DFT results

[r2SCAN+D3(BJ)] BiSb₂GaTe₆ (Cm), 2D form, 1 layer: conduction band minimum below the vacuum level = 4.41 eV
[HSE06+D3] CdBr₂ (R3̄m), 2D form, 3 layers: conduction band minimum below the vacuum level = 3.87 eV
[HSE] SrV₂O₆ (C2/c), (001) face, 11.2 Å film: conduction band minimum below the vacuum level = 3.43 eV
[r²SCAN] CuCoS2 (R-3m), (11-20) surface, 14.9 Å film: conduction band minimum below the vacuum level = 5.25 eV
[r²SCAN] ordered Cd₀.₇₅Hg₀.₂₅Se (Pmc2₁), (110) face, 11.3 Å film: conduction band minimum below the vacuum level = 4.46 eV
[rVV10] Sn₂PtSe₆ (P3̄1m), 2D form, 4 layers: conduction band minimum below the vacuum level = 4.93 eV
[HSE] Cs₂KCrBr₆ (Fm3̄m), (110) face, 11.8 Å film: conduction band minimum below the vacuum level = 3.98 eV
[GGA-PBEsol] InBiTe₂ (R3m), (112̄0) face, 11.0 Å film: conduction band minimum below the vacuum level = 3.93 eV
[r2SCAN+D3(BJ)-ATM] YTaN₂O (Pnma), (100) face, 5.7 Å film: conduction band minimum below the vacuum level = 2.44 eV
[r2SCAN+rVV10] MgGeF₄ (P1), 2D form, 1 layer: conduction band minimum below the vacuum level = 1.45 eV
[HISS+SOC] NaLi2Sb (Fm-3m), (110) surface, 7.2 Å film: conduction band minimum below the vacuum level = 3.15 eV
[HSE] ordered Cd₀.₇₅Hg₀.₂₅S₀.₇₅Se₀.₂₅ (Cm), (010) face, 6.3 Å film: conduction band minimum below the vacuum level = 3.86 eV
[r2SCAN+D4] gray As (R3̄m), 2D form, 2 layers: conduction band minimum below the vacuum level = 4.06 eV
[HSEsol] Mg2CdSe2Te (Cmc21), (100) surface, 19.6 Å film: conduction band minimum below the vacuum level = 3.54 eV
[HSE12] BaTeSe₂ (C2/c), (001) face, 14.4 Å film: conduction band minimum below the vacuum level = 4.06 eV
[r²SCAN] LaNiBi (F4̄3m), (110) face, 11.7 Å film: conduction band minimum below the vacuum level = 3.22 eV
[HSE] AgGaO₂ (Pna2₁), (010) face, 3.5 Å film: conduction band minimum below the vacuum level = 4.28 eV
[optB86b-vdW] CdSnAsSb (R3m), (112̄0) face, 8.9 Å film: conduction band minimum below the vacuum level = 4.52 eV
[PBEsol+D3(BJ)] ordered In₀.₅Ga₀.₅Se₀.₇₅Te₀.₂₅ (Pm), 2D form, 1 layer (remark: doubtful): conduction band minimum below the vacuum level = 4.51 eV
[r2SCAN+SOC] Na₂ThAs₂ (P3̄m1), (101̄1) face, 6.9 Å film: conduction band minimum below the vacuum level = 2.56 eV
[HSE] ordered In₀.₂₅Al₀.₇₅P₀.₂₅As₀.₇₅ (P3m1), (112̄0) face, 6.1 Å film: conduction band minimum below the vacuum level = 4.22 eV
[GGA-PBEsol] MnAs₂F₁₂, neutral F-site vacancy (VF) (site 2 of 6) in a sheet, 45-atom cell (remark: doubtful): conduction band minimum below the vacuum level = 7.70 eV
[mTASK] ZnAlPS (R3m), (112̄0) face, 5.7 Å film: conduction band minimum below the vacuum level = 3.63 eV
[HSE] GeO (Pmn2₁), 2D form, 1 layer: conduction band minimum below the vacuum level = 2.63 eV